Calculated properties

formula  space group  theory  CBM effective mass [m0]
tetragonal Ga2Se2Te  I4_1md  r2SCAN  0.40